Simulation summary

| Compound | Symmetry | Theory | Net magnetic moment [μB per atom] |
|---|---|---|---|
| NaYBeS3 | Cmcm | HSE06 | 0.00 |